First-principles data

Q: What does r2SCAN on r2SCAN+rVV10 geometries give for a slab model of the tetragonal Hf₀.₅Zr₀.₅O₂ (001) surface (P42/nmc, free-standing, 4 cation layers) (indexed on a 3.6 × 3.6 × 5.2 Å cell, Hf and Zr in alternate planes, in-plane lattice relaxed, with areas as cut, bare) (remark: not checked against measurements; the film left that phase as it relaxed, and what it became depends on the search)?
A: The excess energy per surface area (mean of both faces, relative to the crystal) is 0.925 J/m², the energy relative to the bulk monoclinic (P21/c) phase is 483.8 meV per cation and the magnitude of the difference between its faces' vacuum levels is 0.00 eV.

Task: estimate the r2SCAN+rVV10 result for a c-ZrO₂ (110) slab in vacuum (Fm-3m, 8 cation layers) (with 2 adsorbed H₂O per face in a 36 Å² surface unit cell) (remark: not checked against measurements; the film left that phase as it relaxed, and what it became depends on the search).
Answer: excess energy per surface area (mean of both faces, relative to the crystal and free H2O at 0 K) -0.082 J/m² and energy relative to the bulk monoclinic (P21/c) phase and free H2O at 0 K 114.7 meV per cation